Computed values

Within DFT (r2SCAN), an In atom (bonded to 6 O; to 5 O without the defect; 3.36 Å from the defect) at interstitial H (charge -1; as H on metal; nearest metals Zn at 1.6 Å, In at 2.0 Å, Zn at 3.0 Å, Ga at 3.1 Å and Zn at 3.2 Å) in amorphous oxide with a metal composition of In:Ga:Zn = 5:1:6 (remark: not checked against measurements; a learned potential made the glass; usually not the lowest form at this charge; without the cell's charged background, about 0.2 eV higher per unit of positive charge; with the core hole its sign may differ) is found to have an initial-state In 1s binding-energy shift (relative to its element's mean in the defect-free film) of -0.30 eV and an initial-state In 1s binding-energy shift (relative to the same atom without the defect) of -0.19 eV.

Within DFT (r2SCAN), lithium on the hafnium site in monoclinic HfO2 (P2_1/c) (charge -1, atom: O with 1 O at 1.49 Å, 1 Li at 2.09 Å and 1 Hf at 2.15 Å, 2.1 Å from the defect) is found to have a Bader charge of O (ground state) of -0.71 e and a change in the Bader charge of O (from the perfect crystal) of 0.58 e.

Within rev-vdW-DF2//r2SCAN+rVV10, the reaction In* + 3 F* + HCOOH(g) → In vacancy + InF2(HCOO)(g) + HF(g) at a top In atom (originally bonded to 3 O and 3 F) on fluorinated (111)-oriented slab of bixbyite In2O3 with 3.4 × 10¹⁴ fluorine atoms per cm² (1.78 nm² cell) (remark: r2SCAN+rVV10 missed its lab check on which materials etch) is found to have an overall reaction energy per atom removed of 4.98 eV.

near-interface V_O, amorphous HfO2 on 1L WS2 (4.2 Å into the amorphous HfO2 from interface 1, at a site bonded to 3 Hf) was studied in HSE06+D3(BJ) (remark: one site in one model; one charge is only metastable; a lower structure may be missing; this method missed its lab check; includes rebonding), where its vertical level above valence band of monolayer WS2 (charge +1 to +2) equals 0.73 eV, its relaxation energy after the vertical transition (charge +1 to +2) equals 1.57 eV and its mass-weighted displacement ΔQ between the charge states (+2/+1) equals 10.5 amu^½ Å.

Silver in an interstitial position in β-Si3N4 (net spin 0 μB at charge -1 and 1 μB at charge -2) was studied in HISS (remark: one charge is never the lowest (negative U); such values missed their lab check), where its relaxation energy (charge -1, from the geometry of charge -2) equals 1.62 eV.

Within ωB97M-V/SMD//B3LYP-D4 with 12 explicit outer waters, aqueous [Si(C2H4NO2)(OH)4]⁻ (trigonal bipyramidal, singlet, ligand bound by 1 amine N; ligand, in any protonation state: glycinate) is found to have a total intrinsic atomic orbital charge on the outer waters of -0.34 e.

CH2NHCHC(ads) on Ni(111) was studied in optB88-vdW//rev-vdW-DF2 (remark: the same calculation in rev-vdW-DF2 missed its lab check), where its formation energy (against CH4(g), NH3(g) and H2(g)) equals 3.57 eV.

A surface Cu atom (bonded to 9 Cu, and to Cl of the adsorbate; level with the adsorbate-free surface's top heavy atom; one of 3 alike) beside adsorbed atomic Cl on bare Cu(111) surface (coverage 1.14 per nm²) was studied in r2SCAN ΔSCF on r2SCAN+rVV10 geometries, where its core-level Cu 2p3/2 binding energy (from the Fermi level, calibrated to one measured line) equals 932.57 eV, its core-level Cu 2p3/2 binding-energy shift (relative to the substrate's own line) equals -0.23 eV, its initial-state part of the Cu 2p3/2 shift (relative to the substrate's own line) equals -0.33 eV and its final-state (screening) part of the Cu 2p3/2 shift (relative to the substrate's own line) equals 0.10 eV.

Within HSE06 on r2SCAN+rVV10 geometries, a freestanding (001)-oriented Hf0.5Zr0.5O2 thin film 3 cation layers thick, cut from the ferroelectric orthorhombic Pca2_1 phase (polar axis c, Hf and Zr in alternate planes, 1×2 cell, with 1 × (O²⁻ added on the positive face and O²⁻ taken off on the negative face) per 53 Å² cell, faces named by its polarization as cut) (remark: not checked against measurements; the film left that phase as it relaxed, and what it became depends on the search; the k-mesh can miss a band edge) is found to have an ionisation energy (polarization's positive face) of 8.60 eV, an ionisation energy (polarization's negative face) of 8.12 eV, an electron affinity (polarization's positive face) of 3.23 eV, an electron affinity (polarization's negative face) of 2.75 eV and a calculated band gap (counting any surface states) of 5.4 eV.

Within one-shot HSE06 on r2SCAN+rVV10 orbitals and geometries, a freestanding (011)-oriented ZrO2 thin film 8 cation layers thick, cut from the ferroelectric orthorhombic Pca2_1 phase (polar axis c, with 2 × (F⁻ added on the positive face and O replaced by F on the negative face) per 38 Å² cell) (remark: not checked against measurements; includes the effect of the field from its faces' net charge; it may have no barrier to the lower form; rough, as the bare film leaves this phase; only metastable) is found to have an energy change from the bare film (per pair of charges put on the faces, taking up HF and giving off H2O, negative if favorable) of -1.347 eV.

The reaction SiH4 → SiH3* + H* on bare Ge(100), with buckled dimers (p(2×2)) (1.28 nm² cell) was studied in r2SCAN+rVV10, where its length of the new Si-Ge bond in the product equals 2.37 Å and its length of the new H-Ge bond in the product equals 1.54 Å.

Within DFT (r2SCAN), Sc_Al at the ISF on the (111) plane in AlAs (F-43m) (charge 0) (remark: not checked against measurements) is found to have a segregation energy (on the site nearest the fault plane, negative if bound) of -0.081 eV and a change in the fault energy per 1% of sites (estimated for a dilute random solution) of -1.6 mJ/m².